Q: What does rev-vdW-DF2 give for W(C6H6)2 adsorbed on Si-terminated tetragonal WSi2(112)?
A: The longest W-C bond length within the adsorbate is 2.37 Å and the longest C-C bond length within the adsorbate is 1.43 Å.

Q: What does B2GP-PLYP-D3(BJ)//ωB97X-D3(BJ) give for the dissociative ionization channel e⁻ + [CuH]2(g) → CuH⁺(g) + CuH(g) + 2 e⁻ (remark: not checked against measurements)?
A: The thermochemical threshold energy at 0 K is 11.36 eV.

Task: estimate the one-shot HSE06 on r2SCAN+rVV10 orbitals and geometries result for a substrate-free HfO2 film with a thickness of 4 cation layers, cut parallel to the (011) plane of the polar Pca21 crystal (polar axis along c, 3 H2O adsorbed on each surface and 1 H⁺ transferred from the positive to the negative surface per 37 Å² cell) (remark: not checked against measurements; some molecules are loosely bound and turn easily; sensitive to the arrangement of H).
Answer: change in ionisation energy from the bare film (from the bulk band edge, mean of both faces) 0.05 eV

Q: What does PBE0-D3(BJ)//ωB97X-D3(BJ) give for the gas-phase dissociation PMe2(OSiMe3) → PMe(OSiMe3) + CH3 (remark: not checked against measurements)?
A: The bond dissociation energy at 0 K is 2.98 eV.